crystal; space group; method; theoretical energy gap [eV]
FePtNi3; Imm2; HSE03; 0.00